Compound & Space group & Method & E$_{f}$ [eV per atom] \\
\hline
Ag$_{3}$BaSi & R3m, rhombohedral & DFT (r2SCAN) & -0.18 \\